Calculated properties

SCAN run on orthorhombic SnTaS4 [No. 65] finished: mean density of states in a window of roughly ±0.2 eV centred on E_F = 0.258 states/eV per atom